When Pb2CoTeO6 [R-3] is calculated with HSE06, the calculated band gap is 3.36 eV. When Rb2Mg3Cl8 [C2/m] is calculated with r2SCAN+rVV10, the electron density of states mass is 0.45 m_e, the effective density of conduction states at 300 K is 7.6e+18 per cm³, the distance to the next conduction band is 1.77 eV, the hole mass is 5.3 m_e, the hole density of states mass is 8.8 m_e and the effective density of valence states at 300 K is 6.5e+20 per cm³. We ran r2SCAN on monoclinic Pu2C2Cl [C2/c] and found that its nearest neighbours (C–C) is 1.37 Å, its nearest neighbours (Pu–C) is 2.28 Å and its nearest neighbours (Pu–Cl) is 3.04 Å. When tetragonal MgNiPt2 [P4/mmm] is calculated with r2SCAN, the states at Fermi level with spin-orbit coupling is 0.54 per eV per atom and the cohesive energy with spin-orbit coupling is 4.59 eV/atom. When hexagonal Y6NiGa2 [P-62m] is calculated with r2SCAN, the plasma frequency is 2.64 eV, the rms Fermi velocity is 3.28 ×10⁵ m/s, the resistivity times mean free path is 26.3 ×10⁻¹⁶ Ω m², the lowest plasma frequency is 1.40 eV, the highest plasma frequency is 4.12 eV and the resistivity times mean free path along best axis is 11.6 ×10⁻¹⁶ Ω m². We ran r2SCAN+rVV10 on monoclinic C6H14N4O4S [C2/c] and found that its calculated least direct gap is 5.22 eV. When triclinic C24H30Cd2N2O10 [P-1] is calculated with r2SCAN+rVV10, the mean Bader basin volume (N) is 11.0 Å³, the mean Bader basin volume (H) is 5.4 Å³, the mean Bader basin volume (Cd) is 16.4 Å³, the mean Bader basin volume (C) is 8.8 Å³ and the mean Bader basin volume (O) is 16.9 Å³. We ran r2SCAN on hexagonal Hf2CuAl3 [P63/mmc] and found that its mean interband ε2 from 800 to 2500 nm is 35. We ran r2SCAN on La2TiRh3Ge4 [P-4m2] and found that its absorption of a small sphere in water (400 to 700 nm) is 20 μm²/μm³ and its absorption of a small sphere in water (700 to 1350 nm) is 5.7 μm²/μm³. We ran r2SCAN on monoclinic Ba2(O2)F2 [C2/m] and found that its elastic constant (C11) is 113 GPa, its elastic constant (C12) is 50.0 GPa, its elastic constant (C13) is 48.9 GPa, its elastic constant (C22) is 99.0 GPa, its elastic constant (C23) is 47.6 GPa and its elastic constant (C33) is 104 GPa. When Sc2RhPt9 [P4/mmm] is calculated with r2SCAN (remark: metallic, and in good metals electrons carry most of the heat), the bulk over shear modulus is 2.51, the longitudinal sound speed is 4.50 km/s, the transverse sound speed is 2.29 km/s, the mean sound speed is 2.57 km/s, the Debye temperature is 307 K and the minimum lattice thermal conductivity is 0.81 W/(m K). We ran r2SCAN on orthorhombic RhInSn2 [Cmcm] and found that its mean Bader charge (Rh) is -0.89 e, its mean Bader charge (In) is 0.48 e and its mean Bader charge (Sn) is 0.21 e. We ran r2SCAN on tetragonal CuAuF4 [I4/mcm] and found that its sunlight absorbed by an opaque piece is 81 %, its daylight through a 10 nm film is 88 %, its width of hyperbolic range is 0.00 eV and its mean interband ε2 from 800 to 2500 nm is 6.2. We ran r2SCAN on tetragonal SrIr2Zn9 [I41/amd] and found that its unscreened plasma energy of free electrons is 3.61 eV, its least unscreened plasma energy over polarisations is 3.49 eV, its lowest plasmon is 13.33 eV, its plasmonic quality −ε1/ε2 at 633 nm is 0.46, its sunlight absorbed by an opaque piece is 34 % and its daylight through a 10 nm film is 26 %. We ran r2SCAN on YHf3Rh4 [R-3m] and found that its permittivity at 633 nm (ε1) is -2.6 and its permittivity at 633 nm (ε2) is 17. When hexagonal Y6FeIn2 [P-62m] is calculated with r2SCAN (remark: metallic, and in good metals electrons carry most of the heat), the bulk over shear modulus is 1.87, the longitudinal sound speed is 4.16 km/s, the transverse sound speed is 2.33 km/s, the mean sound speed is 2.59 km/s, the Debye temperature is 253 K and the minimum lattice thermal conductivity is 0.53 W/(m K). When tetragonal Pt6InGe [P4/mmm] is calculated with r2SCAN, the plasma frequency is 2.93 eV, the rms Fermi velocity is 3.19 ×10⁵ m/s, the resistivity times mean free path is 19.4 ×10⁻¹⁶ Ω m², the lowest plasma frequency is 2.89 eV, the highest plasma frequency is 2.95 eV and the resistivity times mean free path along best axis is 19.1 ×10⁻¹⁶ Ω m². We ran r2SCAN on rhombohedral Cs2CdZn3F12 [R-3m] and found that its mean Bader charge (Cs) is 0.95 e, its mean Bader charge (Cd) is 1.56 e, its mean Bader charge (Zn) is 1.68 e and its mean Bader charge (F) is -0.71 e. When hexagonal YSc5In3 [P63/mcm] is calculated with r2SCAN, the nearest neighbours (Sc–In) is 2.88 Å, the nearest neighbours (Sc–Sc) is 3.21 Å and the nearest neighbours (Y–Y) is 3.21 Å. When orthorhombic TiVMn [Imma] is calculated with r2SCAN, the states at the Fermi level per eV per atom of its element (Ti 3d) is 0.40, the states at the Fermi level per eV per atom of its element (V 3d) is 0.42 and the states at the Fermi level per eV per atom of its element (Mn 3d) is 0.22. When tetragonal Rb3PdF5 [P4/mbm] is calculated with r2SCAN, the shear modulus is 8.8 GPa, the Young's modulus is 23.8 GPa, the Poisson ratio is 0.36, the density is 4.32 g/cm³, the hydrostatic bulk modulus is 27.4 GPa and the universal anisotropy index is 1.6. We ran r2SCAN on cubic Ba2BiRhO6 [Fm-3m] and found that its sizes of spin moments (with spin-orbit coupling, Rh) is 0.92 μB and its net spin moment (with spin-orbit coupling) is 1.86 μB per formula unit. We ran r2SCAN on orthorhombic Sc2PtZn2 [Cmmm] and found that its field gradient Vzz (Sc) is 1.98 ×10²¹ V/m², its field gradient's asymmetry (Sc) is 0.51, its quadrupole coupling size (Sc) is 10.5 MHz, its highest NQR line (Sc) is 2.19 MHz, its field gradient Vzz (Zn) is 8.54 ×10²¹ V/m² and its field gradient's asymmetry (Zn) is 0.12. When orthorhombic SrCeNi2Ge4 [Amm2] is calculated with r2SCAN, the magnetic moment is 0.00 μB per atom.